DFT results

Within r2SCAN, Ni3Ge2 (Pnma) is found to have a Ni 3d projected DOS at the Fermi level (states/eV per Ni atom) of 0.65, a Ge 4s projected DOS at the Fermi level (states/eV per Ge atom) of 0.045 and a Ge 4p projected DOS at the Fermi level (states/eV per Ge atom) of 0.33.

Within r2SCAN, YbAuCd (Pnma) is found to have an Yb 5d projected DOS at the Fermi level (states/eV per Yb atom) of 0.54, an Yb 4f projected DOS at the Fermi level (states/eV per Yb atom) of 1.02, an Au 5d projected DOS at the Fermi level (states/eV per Au atom) of 0.049 and a Cd 4d projected DOS at the Fermi level (states/eV per Cd atom) of 0.006.

Fe2Pd6Au (C2/m) was studied in r2SCAN, where its Fe 3d projected DOS at the Fermi level (states/eV per Fe atom) equals 0.96, its Pd 4d projected DOS at the Fermi level (states/eV per Pd atom) equals 0.40 and its Au 5d projected DOS at the Fermi level (states/eV per Au atom) equals 0.12.

Within r2SCAN, Nb₃Rh₂Ir (P4/mmm) is found to have a Nb 4d projected DOS at the Fermi level (states/eV per Nb atom) of 0.96, a Rh 4d projected DOS at the Fermi level (states/eV per Rh atom) of 0.44 and an Ir 5d projected DOS at the Fermi level (states/eV per Ir atom) of 0.40.